First-principles data

| Compound | Symmetry | experiment | Method | Remark | Heat of formation [eV per atom] |
|---|---|---|---|---|---|
| MgZnSe2 | R3m | - | PBEsol | - | -0.92 |
| CdZnSSe | P3m1 | - | PBEsol | - | -0.65 |
| TiTa2C3 | I4/mmm | - | r²SCAN | - | -0.90 |
| HgGaO2 | P63/mmc | - | PBEsol | - | -1.21 |
| Mg3ZnTe4 | P-43m | - | PET-OMAD-S (machine-learned potential) | - | -0.71 |
| GaAl2P2As | I-4m2 | - | PBEsol+D3(BJ) | doubtful: it includes the strain energy of another functional's geometry | -0.40 |
| sphalerite-type cadmium(II) selenide | - | CdSe (P63mc): formation enthalpy -32.6 kcal/mol (300 K) | PBEsol | - | -0.56 |
| Mg3PbSe4 | Pm-3m | - | PBE | doubtful: it includes the strain energy of another functional's geometry | -1.02 |
| Zr2TaSbN4 | P-6m2 | - | PBEsol | - | -0.99 |
| Na4I3Br | Pm-3m | - | PET-OMAD-S (machine-learned potential) | - | -1.43 |
| AgBaAs | P-6m2 | - | PBEsol | - | -0.79 |
| PbBe2P2 | P-3m1 | - | LAK | - | -0.12 |